Simulation summary

With r²SCAN, we obtain for TiTa3Ir4 (space group P4/mmm) a calculated band gap with spin-orbit coupling of 0.00 eV.
Calculations on Sc3Au2Zn4 (space group C2/m) with r²SCAN yield a calculated band gap with spin-orbit coupling of 0.00 eV.
With r²SCAN, we obtain for Heusler Rh2MnPb a calculated band gap with spin-orbit coupling of 0.00 eV.
With r²SCAN, we obtain for Pd4CuSn (space group C2/m) a calculated band gap with spin-orbit coupling of 0.00 eV.
Calculations on V2CoPt2 (space group C2/m) with r²SCAN yield a calculated band gap with spin-orbit coupling of 0.00 eV.
With r²SCAN, we obtain for Co2ZnSn (space group P4/mmm) a calculated band gap with spin-orbit coupling of 0.00 eV.
Calculations on HfTe (space group I4_1md) with HSE yield a calculated band gap with spin-orbit coupling of 0.00 eV.
With r²SCAN, we obtain for La3Au (space group Pnma) a calculated band gap with spin-orbit coupling of 0.00 eV.
With r²SCAN, we obtain for Y4Au3Si (space group Pmm2) a calculated band gap with spin-orbit coupling of 0.00 eV.
Calculations on Sr2InAs2 (space group Cmc2_1) with HSE yield a calculated band gap with spin-orbit coupling of 0.00 eV.
With r²SCAN, we obtain for PaCu4Si3 (space group P4/mmm) a calculated band gap with spin-orbit coupling of 0.00 eV.
With r²SCAN, we obtain for Sc6Ge2PTe3 (space group C2/m) a calculated band gap with spin-orbit coupling of 0.00 eV.